r2SCAN molecular dynamics gives one impact of a neutral 50 eV Ar atom on bare (111) face of Cu (angle to normal: 55°, impact parameters: 1.03 Å and 1.82 Å (two top-layer Cu atoms), slab temperature: 0 K) (remark: not checked against measurements; one trajectory, not a mean) a substrate broken-bond count (final state) of 0.00.

r2SCAN molecular dynamics gives one impact of a neutral 35 eV Ar atom on amorphous SiO2 with 4.1 Si-CH3 per nm² (incident along the normal, aimed at a point 0.1 Å from the middle of the widest gap between the top atoms, on a line that passes 1.83 Å from O 1.7 Å below the top and 1.53 Å from O 2.5 Å below the top, slab at 0 K) (remark: not checked against measurements; a longer run might end differently; one trajectory, not a mean; a learned potential made the glass) a substrate broken-bond count (final state) of 0.00.

r2SCAN molecular dynamics predicts that one impact of a neutral 25 eV Ar atom on hydroxylated monoclinic HfO2(001), with 7.6 bridging OH per nm², after adding 7.6 HF per nm² (normal incidence, impact parameter 1.80 Å to H (0.1 Å above the top) and 0.96 Å to F (0.9 Å below the top), slab at 0 K) (remark: not checked against measurements; a longer run might end differently; one trajectory, not a mean) has a number of original slab bonds still broken between the remaining atoms after relaxation of 10 and a newly formed bond count in the slab among the atoms that remain, after relaxation of 5.

r2SCAN molecular dynamics predicts that one impact of a neutral 35 eV Ar atom on bare (0001) face of Ru (incident perpendicular to a 0 K slab, targeted 0.1 Å from the uppermost Ru atom, undeflected path passing 0.10 Å from a top Ru atom and 1.48 Å from one 2.0 Å below the top) (remark: not checked against measurements; not converged with the k-mesh; one trajectory, not a mean) has a number of original slab bonds still broken between the remaining atoms after relaxation of 7 and a newly formed bond count in the slab among the atoms that remain, after relaxation of 3.